Computed values

## La2RhPdB2N2 in #5
PET-OMat-S (machine-learned potential) results
transverse acoustic velocity v_T in polycrystalline form: 2.850 km s⁻¹
Θ_D (elastic): 390.3 K